Calculated properties

I-covered Ir(100) at a coverage of 0.9 I atoms/nm², starting from the clean surface, reaction HI(g) → I(surface) + 1/2 H2(g), cell area 1.18 nm² | rev-vdW-DF2//r²SCAN+rVV10 (remark: r2SCAN+rVV10 missed its lab check) | mean reaction energy (from zero up to this coverage) -2.42 eV
C54-type TiSi₂(001), clean and reconstructed, after Br adsorption at 0.6 nm⁻², reaction Br(g) → Br(surface), cell area 1.57 nm² | rev-vdW-DF2//r²SCAN+rVV10 (remark: not checked against measurements; a rebuilt layer, which a real surface needn't reach) | mean reaction energy (from zero up to this coverage) -3.51 eV
N-covered Ru(101̄0) at a coverage of 6.5 N atoms/nm², starting from the clean surface, reaction N(g) → N(surface), cell area 0.92 nm² | r²SCAN+rVV10 (remark: this method missed its lab check; r2SCAN+rVV10's magnetism here may be an artefact) | mean reaction energy (from zero up to this coverage) -5.52 eV
α-cristobalite SiO₂(101), reconstructed and bearing NH₂, with 2.5 NH₂ nm⁻² replaced by F, reaction NH2(surface) + HF(g) → F(surface) + NH3(g), cell area 1.63 nm² | r²SCAN+rVV10 (remark: not checked against measurements; the surface is metastable, as it has a lower form) | mean reaction energy (from zero up to this coverage) -0.84 eV | mean reaction energy (from 1.2 per nm² up to this coverage) -0.84 eV
Ge(111) bearing one Cl per top Ge atom, following adsorption of 3.2 Cl per nm², reaction Cl(g) → Cl(surface), cell area 1.25 nm² | HSE06//r²SCAN+rVV10 (remark: r2SCAN+rVV10 missed its lab check on metals; a rebuilt layer, which a real surface needn't reach) | mean reaction energy (from zero up to this coverage) -1.85 eV
initially adsorbate-free Si(111)-(2×2) with adatoms and rest atoms, bearing 0.7 adsorbed HF per nm², reaction HF(g) → HF(surface, split or whole), cell area 1.53 nm² | HSE06//r²SCAN+rVV10 (remark: r2SCAN+rVV10 missed its lab check on metals; a rebuilt layer, which a real surface needn't reach) | mean reaction energy (from zero up to this coverage) -3.13 eV
initially bare ZrN(100), after adsorbing 7.2 S per nm², reaction S(g) → S(surface), 0.84 nm² cell | r²SCAN+rVV10 (remark: not checked against measurements; a rebuilt layer, which a real surface needn't reach; the slab may be too thin) | mean reaction energy (from zero up to this coverage) -5.03 eV
initially bare W(110), after adsorbing 1.2 S per nm², reaction S(g) → S(surface), 0.85 nm² cell | rev-vdW-DF2//r²SCAN+rVV10 (remark: r2SCAN+rVV10 missed its lab check) | mean reaction energy (from zero up to this coverage) -6.25 eV
I-substituted H/4H-SiC(0001̄) (one H atop each outermost C, 12.2 H per nm² replaced), reaction H(surface) + HI(g) → I(surface) + H2(g), cell area 0.98 nm² | r²SCAN+rVV10 (remark: this method missed its lab check on metals; a rebuilt layer, which a real surface needn't reach; on the hexagonally stacked one of this polytype's two terraces) | mean reaction energy (from zero up to this coverage) 1.74 eV | mean reaction energy (from 9.2 per nm² up to this coverage) 1.88 eV
O/InP(110) with 0.7 O atoms nm⁻² adsorbed on the originally clean surface, reaction 1/2 O2(g) → O(surface), cell area 1.47 nm² | r²SCAN+rVV10 (remark: this method missed its lab check on metals; this coverage is unstable against its neighbours, or a lower structure was missed) | mean reaction energy (from zero up to this coverage) -1.71 eV
initially bare GaN(10-10), after replacing 2 N by 3 O at 1.0 places per nm², reaction 2 N(surface) + 3 H2O(g) → 3 O(surface) + 2 NH3(g), cell area 0.99 nm² | RPBE//r²SCAN+rVV10 (remark: not checked against measurements) | mean reaction energy (from zero up to this coverage) -2.70 eV